DFT-PBEsol run on a single N adatom on Rh(111) finished: adatom–Rh bond length (shortest) at the lowest-barrier diffusion transition state = 1.81 Å, h_TS of the easiest hop (zero at the clean surface's outermost atom) = 1.26 Å, q_Bader at the saddle point of the easiest hop = -0.62 e, absolute value of the Hirshfeld-projected spin moment on the adatom, easiest-hop TS = 0.00 μ_B